Simulation summary

compound, system, functional, remark, 0/-2 CTL relative to the GaAs VBM [eV], -1/-2 CTL relative to the GaAs VBM [eV]
a regular As-As bond with added 2 F near the interface of Al2O3 on As-terminated GaAs(001), "1.0 Å into the GaAs from interface 1, the upper As-terminated (001) face of GaAs against Al2O3", HISS, one site in one model; one charge is only metastable; the passivant doesn't stay bonded at the defect; the defect moves or rebonds away from this site; the same calculation in HSE06 missed its lab check, -0.56, -1.73